Simulation summary

According to r²SCAN+rVV10, a surface O atom (bonded to Hf, and to V of the adsorbate; accepting an H bond from O; level with the adsorbate-free surface's top heavy atom) beside the adsorbed product of the step O-H* + VO(OiPr)3 → O-VO(OiPr)2* + iPrOH on hydroxylated m-HfO₂(-111) with terminal and bridging OH coverages of 2.3 and 2.3 nm⁻² (coverage 0.76 × 10¹⁴ cm⁻²) (remark: the product may have lower forms) has an internuclear distance of the oxygen-hafnium bond of 2.12 Å, a length of the O-V bond to the adsorbed species of 1.72 Å and a length of the hydrogen bond accepted from oxygen, measured between H and the acceptor of 2.06 Å.

According to HSE06 on r²SCAN geometries, an O atom (bonded to 4 Zn; 3.74 Å from the defect) at an O vacancy (charge +2; the missing O was bonded to 1 Ga and 3 Zn; nearest metals Ga at 2.1 Å, Zn at 2.3 Å, Zn at 2.4 Å, Zn at 2.5 Å and Zn at 3.2 Å) in amorphous Ga-Zn oxide (Ga:Zn = 1:2) (remark: such values missed their lab check; a learned potential made the glass) has a NQCC C_Q for ¹⁷O of 2.58 MHz.

At the r²SCAN on HSE06 geometries level, the point defect Ag_Sn in cassiterite (SnO₂) (charge -1, spin 1, about D2h symmetry, nucleus: O with 2 Sn at 2.02 Å and 1 Ag at 2.12 Å, 2.12 Å from the atom with the most spin, mean of 2 alike) (remark: in a test radical the isotropic part was over 25% off the all-electron value) shows an isotropic ¹⁷O hyperfine constant A_iso of -50.1 MHz and a ¹⁷O dipolar hyperfine coupling T (A∥ = a_iso + 2T) of -12.3 MHz.

According to DLPNO-CCSD(T)/CBS//B3LYP-D4 plus ωB97M-V/SMD solvation, the aqueous reaction HF + H12OSi6 (SMILES O[SiH]1[SiH2][SiH2][SiH2][SiH2][SiH2]1) → SiHF(OH)(SiH2SiH2SiH2SiH2SiH3) (purely implicit solvation in pure water, undissociated molecules at 1 M) (remark: checked against only a few measurements; the continuum hydrates HF too weakly) has a ΔG_rxn at 25 °C of -102.9 kJ mol⁻¹.